MACE-MPA-0 (machine-learned potential) run on TlSe-type InGaTe2 (I4/mcm) finished: volume per atom = 31 A^3/atom
DFT-HSE06 run on Sn5Ge4Si (Cm) (remark: doubtful: it includes the strain energy of another functional's geometry) finished: E_form = 0.1 eV atom⁻¹